* polar orthorhombic (Pca21) HfO2 with Sc on 6.25% of the cation sites and P on 6.25% of the cation sites, stress-free, one quasi-random Hf28Sc2P2O64 cell: r2SCAN+rVV10 effective coordination number of Sc 6.0, mean bond length of Sc 2.121 Å, effective coordination number of Hf 6.3, mean bond length of Hf 2.113 Å, effective coordination number of P 4.4, mean bond length of P 1.617 Å
* O-deficient, Sc-doped monoclinic ZrO2 (P21/c), 12.5% of cation sites holding Sc and 3.12% of O sites empty for charge neutrality, clamped to the polar phase's (001) plane at +2% biaxial strain, in its own lowest orientation, one quasi-random Zr28Sc4O62 cell: r2SCAN+rVV10 effective coordination number of Sc 6.1, mean bond length of Sc 2.122 Å, effective coordination number of Zr 6.5, mean bond length of Zr 2.134 Å, effective coordination number of O 3.4, mean bond length of O 2.134 Å
* tetragonal (P42/nmc) Hf0.5Zr0.5O2 with Sc on 6.25% of the cation sites and P on 6.25% of the cation sites, stress-free, one quasi-random Hf14Zr14Sc2P2O64 cell: r2SCAN+rVV10 (remark: the tetragonal cell is distorted, and is tetragonal only on average) effective coordination number of Sc 6.1, mean bond length of Sc 2.141 Å, effective coordination number of Hf 6.4, mean bond length of Hf 2.121 Å, effective coordination number of Zr 6.4, mean bond length of Zr 2.137 Å